First-principles data

Ta2Se, V_{Ta}[0] center (13-fold site) in a sheet, 54-atom cell by r2SCAN (remark: doubtful) -> work function 3.90 eV
MgPd2As, (001)-oriented film, about 8 Å thick (on the ordered crystal's own axes), with In for the outermost Mg by r2SCAN -> work function 4.68 eV
IrCu(100) in #12, 10.7 Å film by r2SCAN -> work function 5.17 eV
MnRhNiAl in F-43m, (110) surface, 8.3 Å film by vdW-DF-cx -> work function 4.57 eV
Ni2CuAl3(110) in #123, 8.2 Å film by mTASK (remark: doubtful: the run may have ended in a false, metastable or unconverged electronic or spin state) -> work function 4.50 eV
In5Sn2Bi4(100) in #10, 8.3 Å film by WC -> work function 3.90 eV
Ru3Rh2CoAl6 in Immm, (001) surface, 12.5 Å film by HSE06 -> work function 4.77 eV
CuZnBi in #63, 2D slab, 2 layers by rVV10 (remark: doubtful) -> work function 4.10 eV
ScIrO4(001) in #14, 10.5 Å film by WC -> work function 5.66 eV
TiPdNiSn(110) in #216, 11.0 Å film by WC -> work function 4.24 eV
Y2PtSi(001) in #11, 21.9 Å film by r²SCAN+SOC -> work function 2.32 eV
Mg5PdAg4, (101)-oriented film, about 13 Å thick ({510} on the underlying cubic axes), with Cu for the outermost Ag by HSE06 -> work function 3.71 eV
Y2CuAs2, (11-20) film, about 8 Å thick (on the ordered crystal's own axes), with Ag for the outermost Cu by r2SCAN -> work function 3.85 eV
Co2Ni8Zn(100) in #12, 18.2 Å film by HISS (remark: doubtful: the cells may be in different spin or electronic states, so their differences needn't come from the stated change) -> work function 4.19 eV
PdAuAg(100) in #5, 4.6 Å film by BEEF-vdW (remark: doubtful) -> work function 5.26 eV
CaCu2As2(11-20) in #164, 8.0 Å film by r2SCAN -> work function 4.25 eV
La6CO5(010) in #12, 16.4 Å film by HISS -> work function 2.74 eV
MnFeSi(10-10) in #189, 5.5 Å film by HSEsol -> work function 4.35 eV
Pt3CuAl2 in P4/mmm, (110) surface, 4.0 Å film by r²SCAN+SOC -> work function 4.89 eV
Rh2Pd3, (0001) film, about 11 Å thick ({111} on the underlying cubic axes), with Ru for the outermost Rh by HSE06 -> work function 5.42 eV
MnRuCoGa in F-43m, (110) surface, 6.1 Å film by r2SCAN -> work function 4.56 eV
V5W4Cr(110) in #123, 6.4 Å film by HSE12s -> work function 5.01 eV
Ti3Zn2Ga(100) in #65, 7.9 Å film by r2SCAN -> work function 4.09 eV
Zr5MoRh4(110) in #123, 4.7 Å film by rMS-RPBEl -> work function 3.63 eV
RhCoZnSn(110) in #216, 8.6 Å film by MS-B86bl (remark: doubtful) -> work function 4.42 eV
NbTi5C6(010) in #12, 9.2 Å film by HSE06 -> work function 3.63 eV
ordered Ta1.5Nb0.5Mo(110) in #123, 6.8 Å film by HSE06 -> work function 4.77 eV
PdAu3Al(001) in #12, 18.4 Å film by r2SCAN -> work function 4.58 eV
Hf3C2N(10-10) in #164, 8.4 Å film by r2SCAN -> work function 4.47 eV
SrPtGa3 in I4mm, (100) surface, 6.5 Å film by HSE06 -> work function 3.78 eV
bct Sn in I4/mmm, (101) surface, 15.4 Å film by r²SCAN+SOC -> work function 4.07 eV; vs experimental value: Sn (I41/amd): work function = 4.39 eV (approximate, photoelectric threshold)
In5Sn6(110) in #12, 5.4 Å film by HISS -> work function 4.33 eV